Simulation summary

B3LYP-D4/C-PCM with 12 explicit outer waters run on aqueous species Ge(H2PO4)2(OH)3(H2O)⁻, octahedral, singlet, ligand bound by 2 phosphoryl O, protonated at phosphoryl O ×4; ligand, in any protonation state: phosphate finished: mean bond length from Ge to the ligand's phosphoryl O = 1.926 Å, mean bond length from Ge to hydroxide = 1.867 Å, mean bond length from Ge to water = 2.029 Å, number of hydrogen bonds donated to the outer waters = 6, number of hydrogen bonds accepted from the outer waters = 8